Simulation summary

r2SCAN gives Zr6Si2O15F [P1, triclinic] (dopants close together) a closest separation of the F atom pair of 2.327 angstrom.